PBEsol gives Nb2CN (P-6m2) a resistivity of a square wire of width 8 nm at 300 K of 22.9 μΩ cm.